Calculated properties

1. InGaZnO4 (amorphous), In atom (bonded to 5 O; to 6 O without the defect; 1.93 Å from the defect) at an O vacancy (charge 0; the missing O was bonded to 1 In, 1 Ga and 1 Zn; nearest metals Zn at 1.6 Å, Ga at 1.9 Å, In at 1.9 Å, Ga at 2.6 Å and Ga at 3.0 Å): r2SCAN (remark: not checked against measurements; a learned potential made the glass; with the core hole its sign may differ) initial-state In 1s core-level shift (CLS) from the mean In binding energy in the defect-free film -0.06 eV, initial-state In 1s core-level binding energy shift relative to the same atom in the defect-free structure 0.20 eV